r2SCAN+rVV10 gives the reaction Si-H + CH3OH → Si-OCH3 + H2 of one molecule with one Si-H bond in a-Si:H with C_H = 10 at.% (simulation cell: H<sub>12</sub>Si<sub>108</sub>) (at one 1.5 Å bond picked for a low transition state, with the attacked Si bonded to H at 1.50, Si at 2.32, Si at 2.36 and Si at 2.37 Å, and the leaving H to 1 Si, with the molecule beside it, before it reacts) (remark: a learned potential made the glass; other bonds change too) a distance of the departing hydrogen atom from the attacked silicon atom of 1.50 angstrom, a distance of the molecule's oxygen atom from the attacked silicon atom of 3.83 angstrom, an internuclear distance r from the transferred H to the O of the attacking molecule of 0.98 angstrom and a distance d between the departing hydrogen and the hydrogen being transferred of 2.71 angstrom.